DFT results

the aqueous reaction HF + Si(SiH3)(OSiH3)3 → SiF(SiH3)(OSiH3)2 + SiH3(OH), undissociated molecules at 1 mol/L in pure water, no explicit solvent by DLPNO-CCSD(T)/CBS//B3LYP-D4 plus ωB97M-V/SMD solvation (remark: checked against only a few measurements; the continuum hydrates HF too weakly) -> ΔG_rxn at 25 °C -25.4 kJ mol⁻¹
aqueous H2O2 + Ge(OH)3(OGe(OH)3) reaction that gives Ge(OH)3(OOH) + Ge(OH)4, 1 molar in pure water, molecules treated as undissociated, explicit solvent omitted by ωB97M-V/SMD//B3LYP-D4 (remark: checked against only a few measurements) -> ΔG_rxn at 25 °C 13.9 kJ mol⁻¹, E_el(products) − E_el(reactants) 24.0 kJ mol⁻¹
formation of CH3COOH and GeH2(OH)(OGeH3) from CH3C(O)OOH and GeH2(OH)(GeH3) in aqueous solution, 1 molar in pure water, molecules treated as undissociated, explicit solvent omitted by LC-ωPBE-D3(BJ)/SMD//B3LYP-D4 (remark: checked against only a few measurements) -> ΔG_rxn at 25 °C -373.4 kJ mol⁻¹
formation of SiF3Cl and SiH3(OH) from HCl and SiF3(OSiH3) in aqueous solution, 1 molar in pure water, molecules treated as undissociated, explicit solvent omitted by PBE0-D3(BJ)/SMD//B3LYP-D4 (remark: checked against only a few measurements) -> ΔG_rxn at 25 °C 29.7 kJ mol⁻¹
formation of H2O and GeH2Cl(SiH3) from HCl and GeH2(OH)(SiH3) in aqueous solution, 1 molar in pure water, molecules treated as undissociated, explicit solvent omitted by LC-ωPBE-D3(BJ)/SMD//B3LYP-D4 (remark: checked against only a few measurements) -> ΔG_rxn at 25 °C -52.1 kJ mol⁻¹
the aqueous reaction HF + H6N2O2Si2 (SMILES O[Si]1(O)N[SiH2]N1) → SiF(OH)2(NHSiH2NH2), undissociated molecules at 1 mol/L in pure water, no explicit solvent by DLPNO-CCSD(T)/CBS//B3LYP-D4 plus ωB97M-V/SMD solvation (remark: checked against only a few measurements; the continuum hydrates HF too weakly) -> ΔG_rxn at 25 °C -127.2 kJ mol⁻¹
formation of YCl2(OOH)(H2O) and Y(OH)3(H2O) from H2O2 and Y(OH)2(OYCl2(H2O))(H2O) in aqueous solution, 1 molar in pure water, molecules treated as undissociated, explicit solvent omitted by r2SCAN-D4/SMD//B3LYP-D4 (remark: checked against only a few measurements) -> ΔG_rxn at 25 °C 25.5 kJ mol⁻¹
the aqueous reaction Si(OH)(CH3)2(OSiH3) + H3PO4 → Si(OH)(CH3)2(OP(O)(OH)2) + SiH3(OH), undissociated molecules at 1 mol/L in pure water, no explicit solvent by ωB97M-V/C-PCM//B3LYP-D4 (remark: checked against only a few measurements) -> ΔG_rxn at 25 °C 4.5 kJ mol⁻¹
the aqueous reaction HF + SiH2(OH)(OSiH3) → SiH2F(OH) + SiH3(OH), undissociated molecules at 1 mol/L in pure water, no explicit solvent by LC-ωPBE-D3(BJ)/SMD//B3LYP-D4 (remark: checked against only a few measurements; the continuum hydrates HF too weakly) -> ΔG_rxn at 25 °C -26.2 kJ mol⁻¹
reaction H3PO4 + SiF3(OS(O)2(OH)) → SiF3(OP(O)(OH)2) + H2SO4 in aqueous solution, 1 molar in pure water, molecules treated as undissociated, explicit solvent omitted by ωB97M-V/SMD//B3LYP-D4 (remark: checked against only a few measurements) -> ΔG_rxn at 25 °C -25.2 kJ mol⁻¹, E_el(products) − E_el(reactants) -25.2 kJ mol⁻¹
reaction SiF(OSiH3)3 + H3PO4 → HF + Si(OSiH3)3(OP(O)(OH)2) in water, 1 molar in pure water, molecules treated as undissociated, explicit solvent omitted by r2SCAN-D4/SMD//B3LYP-D4 (remark: checked against only a few measurements; the continuum hydrates HF too weakly) -> ΔG_rxn at 25 °C 43.6 kJ mol⁻¹
formation of SiF(OH)(SiH3)2 and H2 from SiHF(SiH3)2 and H2O in aqueous solution, 1 molar in pure water, molecules treated as undissociated, explicit solvent omitted by r2SCAN-D4/SMD//B3LYP-D4 (remark: checked against only a few measurements) -> ΔG_rxn at 25 °C -79.7 kJ mol⁻¹
aqueous HF + Sn(OH)3(OGa(OH)2(H2O)) reaction that gives Ga(OH)3(H2O) + SnF(OH)3, 1 molar in pure water, molecules treated as undissociated, explicit solvent omitted by PBE0-D3(BJ)/SMD//B3LYP-D4 (remark: checked against only a few measurements; the continuum hydrates HF too weakly) -> ΔG_rxn at 25 °C -22.5 kJ mol⁻¹
formation of AsH2Cl and GaCl(OH)2(H2O) from Cl2 and Ga(OH)2(AsH2)(H2O) in aqueous solution, 1 molar in pure water, molecules treated as undissociated, explicit solvent omitted by LC-ωPBE-D3(BJ)/SMD//B3LYP-D4 (remark: checked against only a few measurements) -> ΔG_rxn at 25 °C -280.0 kJ mol⁻¹
formation of H2O and SiCl(OH)3 from HCl and Si(OH)4 in aqueous solution, 1 molar in pure water, molecules treated as undissociated, explicit solvent omitted by PBE0-D3(BJ)/SMD//B3LYP-D4 (remark: checked against only a few measurements) -> ΔG_rxn at 25 °C 4.7 kJ mol⁻¹
formation of SiH2F(OSiH3) and SiH3(OH) from HF and SiH2(OSiH3)2 in aqueous solution, 1 molar in pure water, molecules treated as undissociated, explicit solvent omitted by r2SCAN-D4/SMD//B3LYP-D4 (remark: checked against only a few measurements; the continuum hydrates HF too weakly) -> ΔG_rxn at 25 °C -29.2 kJ mol⁻¹
the aqueous reaction H2O2 + [Si(OH)3(BH3)]⁻ → H2O + [Si(OH)3(OBH3)]⁻, undissociated molecules at 1 mol/L in pure water, no explicit solvent by ωB97M-V/SMD//B3LYP-D4 (remark: checked against only a few measurements) -> ΔG_rxn at 25 °C -484.8 kJ mol⁻¹, E_el(products) − E_el(reactants) -504.2 kJ mol⁻¹
formation of Si(OH)4 and SnH4 from H2O and Si(OH)3(SnH3) in aqueous solution, 1 molar in pure water, molecules treated as undissociated, explicit solvent omitted by DLPNO-CCSD(T)/CBS//B3LYP-D4 plus ωB97M-V/SMD solvation (remark: checked against only a few measurements) -> ΔG_rxn at 25 °C -104.4 kJ mol⁻¹
the aqueous reaction H2SO4 + Ge(OH)3(OSiH3) → S(O)2(OH)(OGe(OH)3) + SiH3(OH), undissociated molecules at 1 mol/L in pure water, no explicit solvent by DLPNO-CCSD(T)/CBS//B3LYP-D4 plus ωB97M-V/SMD solvation (remark: checked against only a few measurements) -> ΔG_rxn at 25 °C 7.0 kJ mol⁻¹
aqueous H2O2 + Ti(OH)3(OTiF(OH)2) reaction that gives TiF(OH)2(OOH) + Ti(OH)4, 1 molar in pure water, molecules treated as undissociated, explicit solvent omitted by LC-ωPBE-D3(BJ)/SMD//B3LYP-D4 (remark: checked against only a few measurements) -> ΔG_rxn at 25 °C 10.9 kJ mol⁻¹
formation of H2O and GeF(OH)(SiH3)2 from H2O2 and GeHF(SiH3)2 in aqueous solution, 1 molar in pure water, molecules treated as undissociated, explicit solvent omitted by ωB97M-V/SMD//B3LYP-D4 (remark: checked against only a few measurements) -> ΔG_rxn at 25 °C -372.3 kJ mol⁻¹, E_el(products) − E_el(reactants) -390.5 kJ mol⁻¹
aqueous NH3 + Si(OH)3(OSi(OH)3) reaction that gives Si(OH)3(NH2) + Si(OH)4, 1 molar in pure water, molecules treated as undissociated, explicit solvent omitted by DLPNO-CCSD(T)/CBS//B3LYP-D4 plus ωB97M-V/SMD solvation (remark: checked against only a few measurements) -> ΔG_rxn at 25 °C 46.6 kJ mol⁻¹
reaction Si(NH2)2(OSiH3)(NHSiH3) + H3PO4 → SiH3(NH2) + Si(NH2)2(OSiH3)(OP(O)(OH)2) in water, 1 molar in pure water, molecules treated as undissociated, explicit solvent omitted by ωB97M-V/SMD//B3LYP-D4 (remark: checked against only a few measurements) -> ΔG_rxn at 25 °C -57.2 kJ mol⁻¹, E_el(products) − E_el(reactants) -71.2 kJ mol⁻¹
the aqueous reaction H2O2 + Zr(OH)3(OZrF(OH)2) → ZrF(OH)2(OOH) + Zr(OH)4, undissociated molecules at 1 mol/L in pure water, no explicit solvent by ωB97M-V/C-PCM//B3LYP-D4 (remark: checked against only a few measurements) -> ΔG_rxn at 25 °C 0.1 kJ mol⁻¹
reaction H2SO4 + Hf(OH)3(OHf(OH)3) → S(O)2(OH)(OHf(OH)3) + Hf(OH)4 in water, 1 molar in pure water, molecules treated as undissociated, explicit solvent omitted by ωB97M-V/SMD//B3LYP-D4 (remark: checked against only a few measurements) -> ΔG_rxn at 25 °C -30.7 kJ mol⁻¹, E_el(products) − E_el(reactants) -25.1 kJ mol⁻¹
formation of HBr and SiH3F from HF and SiH3Br in aqueous solution, 1 molar in pure water, molecules treated as undissociated, explicit solvent omitted by LC-ωPBE-D3(BJ)/SMD//B3LYP-D4 (remark: checked against only a few measurements; the continuum hydrates HF too weakly) -> ΔG_rxn at 25 °C -24.2 kJ mol⁻¹
formation of Si(OH)(CH3)2(NH2) and SiH3(NH2) from Si(CH3)2(NH2)(NHSiH3) and H2O in aqueous solution, 1 molar in pure water, molecules treated as undissociated, explicit solvent omitted by PBE0-D3(BJ)/SMD//B3LYP-D4 (remark: checked against only a few measurements) -> ΔG_rxn at 25 °C -37.7 kJ mol⁻¹
reaction between CH3COOH and Si(CH3)(OSiH3)3 in aqueous solution giving Si(CH3)(OSiH3)2(OC(O)(CH3)) and SiH3(OH), 1 molar in pure water, molecules treated as undissociated, explicit solvent omitted by DLPNO-CCSD(T)/CBS//B3LYP-D4 plus ωB97M-V/SMD solvation (remark: checked against only a few measurements) -> ΔG_rxn at 25 °C 24.8 kJ mol⁻¹
formation of PH3 and GaCl3(H2O) from HCl and GaCl2(PH2)(H2O) in aqueous solution, 1 molar in pure water, molecules treated as undissociated, explicit solvent omitted by ωB97M-V/C-PCM//B3LYP-D4 (remark: checked against only a few measurements) -> ΔG_rxn at 25 °C -66.0 kJ mol⁻¹
formation of GeCl(OH)3 and SH(GeH3) from HCl and Ge(OH)3(SGeH3) in aqueous solution, 1 molar in pure water, molecules treated as undissociated, explicit solvent omitted by ωB97M-V/SMD//B3LYP-D4 (remark: checked against only a few measurements) -> ΔG_rxn at 25 °C -24.4 kJ mol⁻¹, E_el(products) − E_el(reactants) -14.5 kJ mol⁻¹
formation of Si(OH)2(GeH3)(ONH2) and GeH4 from NH2OH and Si(OH)2(GeH3)2 in aqueous solution, 1 molar in pure water, molecules treated as undissociated, explicit solvent omitted by r2SCAN-D4/SMD//B3LYP-D4 (remark: checked against only a few measurements) -> ΔG_rxn at 25 °C -94.2 kJ mol⁻¹
formation of Y(OH)2(OOH)(H2O) and Si(OH)4 from H2O2 and Y(OH)2(OSi(OH)3)(H2O) in aqueous solution, 1 molar in pure water, molecules treated as undissociated, explicit solvent omitted by ωB97M-V/SMD//B3LYP-D4 (remark: checked against only a few measurements) -> ΔG_rxn at 25 °C 9.6 kJ mol⁻¹, E_el(products) − E_el(reactants) 22.8 kJ mol⁻¹